DFT results

With r2SCAN, we obtain for Zr6MnFe2Rh3 [Cmmm] an average bond length from Fe to its 8 closest atoms of 2.767 Å.